First-principles data

HSE predicts that AlLiSiSe4 (I-4, #82) has a theoretical band gap of 3.6 eV.

GGA-PBEsol gives Mg12Li17 (I-43m, #217) a theoretical band gap of 0.0 eV.

HSE gives HgPdCs2 (Fm-3m, #225) a theoretical band gap of 0.0 eV.

r²SCAN predicts that VAuS2 (R3m, #160) has a theoretical band gap of 0.0 eV.

r²SCAN gives MnNaP (P4/nmm, #129) a theoretical band gap of 0.9 eV.

HSE predicts that LuTl2LiF6 (Fm-3m, #225) has a theoretical band gap of 5.5 eV.

HSE predicts that Sc2PbSe4 (R-3m, #166) has a theoretical band gap of 1.5 eV.

HSE gives TiThGeO6 (Cm, #8) a theoretical band gap of 5.1 eV.

r²SCAN+rVV10 predicts that GeN (P-3m1, #164) has a theoretical band gap of 1.0 eV.

r²SCAN gives lithium hexafluorotantalate (R-3, #148) a theoretical band gap of 7.1 eV.

HSE gives Ta2PbO5F2 (Fmm2, #42) a theoretical band gap of 3.7 eV.

HSE gives Ba3AsI3 (Pm-3m) a theoretical band gap of 1.4 eV.